DFT results

Compound, Space group, Case, Theory, Result
Al4NPAs2, Pmm2, -, DFT-LDA, density of states within about 0.2 eV of the Fermi energy 0.174 states/eV per atom
In2NSe, R-3m, -, r2SCAN meta-GGA, density of states within about 0.2 eV of the Fermi energy 0.242 states/eV per atom; mean carrier speed at the Fermi energy 9.619 10⁵ m/s
TaNb2CN2, P3m1, ε_biax = +1.5% in the (0001) plane, GGA-PBE, density of states within about 0.2 eV of the Fermi energy 0.410 states/eV per atom
GeSi3C4, Pmm2, pressure: 4 GPa, DFT-LDA, density of states within about 0.2 eV of the Fermi energy 0.177 states/eV per atom